Simulation summary

Crystal; Method; Remark; Result
Fe72P7Si14Ta7 glass; r²SCAN; a learned potential made the glass; "ρ 7.985 g/cm^3; mean coordination number (MCN) 12.335; mean bond distance 2.593 Å; formation energy relative to the pure elements -0.092 eV per atom"
amorphous Sb34Ge5Se56S5; r²SCAN+rVV10; a learned potential made the glass; ρ 4.97 g/cm^3